B2GP-PLYP-D3(BJ)//ωB97X-D3(BJ) run on gaseous Fe(CO)3(thf)⁺, quartet, cation of: tricarbonyl(tetrahydrofuran)iron (remark: a ground state's spin is unsure) finished: E_elec(S = 1/2) − E_elec(S = 3/2) = -0.03 eV